Calculated properties

## NaBaBi (P-62m, hexagonal)
HSEsol results
calculated VBM–CBM gap: 0.89 eV

## Se2Br3Cl (R3, rhombohedral)
HSE06 results
calculated VBM–CBM gap: 2.73 eV